Crystal  Space group  Case  Method  Remark  Result
CsTlClI(110) slab  P4mm  13.7-Å-thick slab  HSE06@PBE  -  electron affinity 1.72 eV
NaYF₄  -  (112̄0) slab, ~8 Å thick ({110} of the parent cubic lattice)  HSEsol  -  ionization potential 9.02 eV
Cu₃In₂AlO₆(100) slab  C2/m  21.4-Å-thick slab  DFT-LDA  -  electron affinity 5.90 eV
In2GeSiO7  Cm  -  GGA-PBEsol  -  lattice constant a 6.599 Å; lattice constant b 8.770 Å; lattice constant c 4.848 Å; density 5.353 g/cm³; mean distance to the nearest neighbour 1.764 Å; mean distance from Ge to its 4 nearest neighbours 1.756 Å
CsNC(010) slab  Amm2  11.5-Å-thick slab  DFT-LDA  -  ionization potential 5.93 eV
ordered Ga₀.₂₅Al₀.₇₅N  Cm  -  CHGNet 0.3.0 (machine-learned potential)  -  volume 10.9 Å³ per atom
Zr₂CN  R3̄m  neutral vacant N site, 28-atom simulation cell, with respect to the elemental phases  r²SCAN  doubtful: it includes the strain energy of another functional's geometry  defect formation energy 3.35 eV
gamma-TiAl  P4/mmm  (101) surface, 4.6 Å film  DFT-LDA  doubtful: it includes the strain energy of another functional's geometry  surface energy 2.00 J/m²
Na5C3N6  Im-3m  -  WC  doubtful  density of states within about 0.4 eV of the Fermi level 0.350 states/eV per atom
GeP  C2/m  two-dimensional crystal, 3L  PBE+D3(BJ)  -  electron affinity 4.25 eV
ilmenite-type ZnSnO₃(0001) slab  R3̄  19.1-Å-thick slab  GGA-PBEsol  -  electron affinity 5.60 eV
TiW  Pm3̄m  -  GGA-PBEsol  -  density of states within about 0.4 eV of the Fermi level 1.427 states/eV per atom
TiW₂VO₈  Cm  -  GGA-PBEsol  -  density of states within about 0.4 eV of the Fermi level 0.340 states/eV per atom; spin polarisation near the Fermi level 14.60 %; largest spin moment on one atom 0.671 μB
CoNi3Si8  Pmmm  neutral Co-on-Si antisite (next to 2 Co, 2 Ni and 6 Si), 24-atom cell, from the pure elements  SCAN  doubtful: it includes the strain energy of another functional's geometry  defect formation energy 0.76 eV
SrCu₂Sb₂(110) slab  P4/nmm  9.0-Å-thick slab  GGA-PBEsol  -  work function 4.06 eV
Pb2SSe  R-3m  (11-20) surface, 8.6 Å film  PET-MAD-S 1.6 (machine-learned potential)  -  surface energy 0.28 J/m²